First-principles data

- RuAl (Pm-3m), N trapped at a vacancy of Al, N next to 1 Al and 4 Ru, one Ru atom moved from its own site to a site of Al, including the vacancy's formation, N taken from NH3 with release of H2, removed Al referred to the pure element: PBEsol on rescaled r²SCAN geometries (remark: not checked against measurements) energy of solution ΔE<sub>sol</sub> (ZPE not included) 4.81 eV, dissolution energy with r2SCAN zero-point correction 4.41 eV
- Si<sub>3</sub>N<sub>4</sub>(0001) (β phase, NH<sub>2</sub> coverage: 6.0 nm⁻², NH coverage: 6.0 nm⁻²), recoil ejection of NH2 from the surface, 1.50 nm² cell, 0 K, initial velocity along the outward normal given to the whole NH<sub>2</sub> unit, which is anchored by 1 N-Si bond and whose N sits 0.86 Å below the top atom: r²SCAN+rVV10 on r²SCAN geometries (remark: not checked against measurements) energy to remove a neutral NH<sub>2</sub> fragment to infinity without any relaxation 4.91 eV
- dissociation of adsorbed SiHOC(CH<sub>3</sub>)(CHC(CH<sub>3</sub>)(O)) into adsorbed acetylacetonate (acac) and adsorbed SiH on the Ni/Si-terminated (111) surface of NiSi, acac: acetylacetonate: rev-vdW-DF2 (remark: not checked against measurements) reaction energy with each species adsorbed separately -0.67 eV
- reaction step Ta(NH<sub>2</sub>)Br<sub>2</sub>(ad) → Ta(HBr)(NH)Br(ad) over ε-TaN(10-11) with nitrogen termination: rev-vdW-DF2 (remark: this method puts whole depositions too far uphill) reaction energy with each species adsorbed separately 1.54 eV
- clean molybdenum (110) surface, inhibitor layer of pyridine (bound by pyridine → C5H4N* + ½ H2), 1.54 nm² surface unit cell: r²SCAN+rVV10 (remark: this method missed its lab check on layers' densities and losses) stepwise reaction energy per added molecule for a coverage increase from 3.9 to 4.6 molecules/nm² -0.90 eV, stepwise reaction energy per added molecule for a coverage increase from 4.6 to 5.2 molecules/nm² 0.17 eV
- gas-phase reaction Si3H8 → SiH(SiH3) + SiH4: CCSD(T)//PBE0-D3(BJ) ΔH_298K for the reaction 224.1 kJ/mol
- the reaction MoO2Cl2* → MoOCl2* + O* on Si-terminated tetragonal MoSi2(112) precovered with 16.9 Si per nm², 1.24 nm² cell: harmonic transition-state theory on RPBE//rev-vdW-DF2 (remark: the surface itself rearranges; the layer rearranges into a lower form than its reference; the layer has a lower arrangement that the search missed; the saddle has no imaginary mode on a rigid slab; counts from the reactant's rearranged layer; the top may be too high, as its layer is in a higher form than the reactant's; the saddle is mainly another motion than the bond's breaking; may be too fast, as any rise to the separated fragments isn't counted; further bonds break past the saddle) log10(k<sub>1</sub>/s⁻¹), forward step, T = 200 °C 5.7, log10(k<sub>1</sub>/s⁻¹), forward step, T = 300 °C 6.6, log10(k<sub>1</sub>/s⁻¹), forward step, T = 400 °C 7.3
- isolated system of one neutral krypton atom and one neutral lutetium atom, lowest-energy spin-unrestricted solution found: scalar-relativistic r²SCAN ⟨S²⟩ value at R = 3.75 Å 0.89
- the reaction Ir(C2H4)(Cp)* → Ir(C2H4)* + (Cp)* on Si-terminated IrSi(011) (axes b < a < c): r²SCAN+rVV10//rev-vdW-DF2 (remark: this method puts whole depositions too far uphill) reaction energy with each species adsorbed separately -0.17 eV
- polar orthorhombic (Pca21) Hf<sub>0.5</sub>Zr<sub>0.5</sub>O<sub>2</sub> with Sc on 12.5% of the cation sites and compensating vacancies on 3.12% of the O sites, Hf<sub>14</sub>Zr<sub>14</sub>Sc<sub>4</sub>O<sub>62</sub> SQS (one configuration), (001) film, in-plane strain -2% biaxial, single domain, long axis labelled 1, polarization axis labelled 3 with its sense taken from the fluorite parent: r2SCAN meta-GGA (remark: not checked against measurements; the polar phase is strongly distorted; functionals disagree widely) effective piezoelectric coefficient d<sub>33</sub>,f of a clamped film along the film normal 2.93 pm/V
- gaseous 1,5-cyclooctadiene (cod), C atom (bonded to 2 H and 2 C; one of 4 alike), isolated, in vacuum: r²SCAN+rVV10 d(C–H) 1.09 Å, length of the shortest carbon–carbon bond 1.50 Å, C-C bond length (max) 1.54 Å
- 2-atom Ir cluster on chlorinated monoclinic HfO2(-111), with 2.3 terminal Cl and 6.9 bridging Cl per nm², best structure found, including reacted configurations: r²SCAN+rVV10 (remark: may include a change of the surface itself; it reacts with the surface, and a lower structure may well be missing) shortest intracluster Ir–Ir distance 2.63 Å, shortest distance to a surface Cl atom 2.30 Å, net Bader charge of the cluster -0.09 e, cluster net spin magnetic moment from Hirshfeld analysis 0.0 μ_B, metal–support adhesion energy of the whole cluster, with the free cluster held in its adsorbed shape (positive if bound) 6.22 eV
- low-density a-InGaZnO<sub>4</sub> model with ρ = 4.75 g·cm⁻³, O atom (bonded to 1 In and 2 Ga at 1.84 to 2.11 Å) (the lower in coupling of 2 such), sample 5, generated by quenching, no defect introduced: LAK on r²SCAN geometries (remark: such values missed their lab check; a learned potential made the glass) ¹⁷O quadrupolar coupling constant C_Q 4.67 MHz
- the reaction chain-C6* → CCCCC* + C* on Al/Ir-terminated IrAl(110), chain-C6: a chain of bare carbon atoms: RPBE//rev-vdW-DF2 (remark: not checked against measurements) reaction energy with each species adsorbed separately 0.91 eV
- bare TiN(100) versus amorphous SiO2 with 4.1 OH per nm², initial uptake of HfCl4 after the inhibitor pyridine (100 Pa; a layer with a one-molecule gap in each cell wherever it stays), precursor at 10 Pa: transition-state theory on optB88-vdW//r²SCAN+rVV10 (no better than guessing on published processes) (remark: r2SCAN+rVV10 missed its lab check on sticking probabilities; first steps on ideal surfaces, not a film's selectivity; one patch of a glass that a learned potential made; the limits are for a further step that takes 1 s or no time; the slab has a lower form; this approach missed its lab check on selectivity; uptake on TiN(100) may be too high) lower-bound estimate of the decadic logarithm of the uptake-rate ratio of TiN(100) to SiO<sub>2</sub> at 150 °C -9.4, lower-bound estimate of the decadic logarithm of the uptake-rate ratio of TiN(100) to SiO<sub>2</sub> at 250 °C -10.8, lower-bound estimate of the decadic logarithm of the uptake-rate ratio of TiN(100) to SiO<sub>2</sub> at 350 °C -11.8, log10 of the TiN(100)/SiO<sub>2</sub> uptake rate ratio, upper limit, at 150 °C -4.1, log10 of the TiN(100)/SiO<sub>2</sub> uptake rate ratio, upper limit, at 250 °C -4.3, log10 of the TiN(100)/SiO<sub>2</sub> uptake rate ratio, upper limit, at 350 °C -4.3
- amorphous SiO2 with 4.1 OH per nm², band of the bend of CH bonded to two C and Hf (mixed with the C-C stretch of CH bonded to two C and Hf; the 3rd highest in wavenumber of 6 such; 2 modes per cell) at the reacting site after the step O-H* + O-Hf(C5H5)(NMe2)2* → (O)2Hf(C5H5)(NMe2)* + HNMe2 (earlier: HfCp(NMe2)3 binds at O-H and loses NMe2 as HNMe2), 1.5 nm² cell: rev-vdW-DF2 (remark: not checked against measurements; one small patch, and a learned potential made the glass; the product may have lower forms) surface-normal component of the infrared intensity per cell 2.9 km/mol
- bare Rh(111), O atom (bonded to C, and to Rh of the surface) of intact adsorbed HCOOH, coverage 1.01 per nm²: r²SCAN ΔSCF on r²SCAN+rVV10 geometries (remark: at best metastable, as a reacted form is lower) O 1s core-level binding energy relative to E<sub>F</sub> (calibrated against one experimental peak) 532.28 eV
- wurtzite AlN co-doped with 25% Mg and 25% Zr on the cation sublattice, with the dopants forming complete columns along the c axis, Al<sub>24</sub>Mg<sub>12</sub>Zr<sub>12</sub>N<sub>48</sub> supercell, zero stress: DFT-LDA (remark: the same calculation in r2SCAN+rVV10 missed its lab check) ε∞ (E ⊥ c) 5.56, out-of-plane optical dielectric constant (parallel to c) 5.91
- N-for-O substitution in the amorphous SiO<sub>2</sub> layer of an Pt(111)-electrode stack, d = 1.3 Å from the electrode's outermost plane, interface 1, 2 Pt + 1 Si coordination, 9.9×10¹³ cm^-2: DFT (PBEsol) (remark: one site in one model) change in the electrode's Bader electron count caused by the defect -0.01, Q<sub>Bader</sub>(N) -1.20 e
- gas-phase reaction TiCl3(NHMe) → TiHCl3 + HN=CH2: transition-state theory on CCSD(T)//PBE0-D3(BJ) (remark: not checked against measurements; the saddle lies below the separated products) common logarithm of the unimolecular rate coefficient in the high-pressure limit (s⁻¹), 200 °C -10.5, common logarithm of the unimolecular rate coefficient in the high-pressure limit (s⁻¹), 300 °C -6.4, common logarithm of the unimolecular rate coefficient in the high-pressure limit (s⁻¹), 400 °C -3.5
- the Σ57 (774)[1-10] symmetric tilt grain boundary in bcc W: DFT (PBEsol) (remark: not checked against measurements) work of separation per unit area 5.10 J m-2
- MeSH adsorbed on fluorinated α-Al2O3(0001), with 15.3 bridging F per nm², adsorbed without dissociation, 0.73/nm²: HSE06-D3//r²SCAN+rVV10 (remark: not checked against measurements) energy of adsorption, negative when adsorption is favorable -0.29 eV
- Ge(100)-p(2×2) (clean, buckled dimers), surface Ge atom (bonded to 2 Ge, and to 2 O of the adsorbate; 0.6 Å below the adsorbate-free surface's top heavy atom; one of 2 alike) beside reacted O3 (split into O (on Ge) and O2 (on Ge)), at a coverage of 0.78/nm²: r²SCAN ΔSCF on r²SCAN+rVV10 geometries (remark: a 3p hole stands in for the 3d one; other products may be lower) BE(Ge 3d5/2) relative to E<sub>vac</sub> of the surface prior to adsorption (single-line experimental calibration) 34.60 eV, binding energy offset of the germanium 3d5/2 photoemission peak from the substrate's own peak 0.80 eV, Ge 3d5/2 CLS in the initial-state approximation, relative to the substrate peak 0.37 eV, final-state (screening) contribution to the Ge 3d5/2 binding energy shift from the substrate line 0.43 eV
- AlAs (110) surface, otherwise clean, reaction AsH3(g) + CH3* → AsH2* + CH4(g) (exchange with a surface group; the molecule's H atom bonds to the surface group's C atom, and the rest of the molecule stays on the surface) at a surface Al atom, H* on an As next to the site, 1.36 nm² cell: transition-state theory on ωB97M-V//r²SCAN+rVV10 (remark: not checked against measurements; the barrier may be largely the molecule's release from another site) decadic logarithm of the rate per available site in 1/s, from the gas phase over the barrier, at 1 Torr and 400 °C -6.4, decadic logarithm of the rate per available site in 1/s, from the gas phase over the barrier, at 1 Torr and 550 °C -4.9, decadic logarithm of the rate per available site in 1/s, from the gas phase over the barrier, at 1 Torr and 700 °C -3.8, log10[k(400 °C)/s⁻¹], starting from the adsorbed state -2.5, log10[k(550 °C)/s⁻¹], starting from the adsorbed state 0.1, log10[k(700 °C)/s⁻¹], starting from the adsorbed state 1.9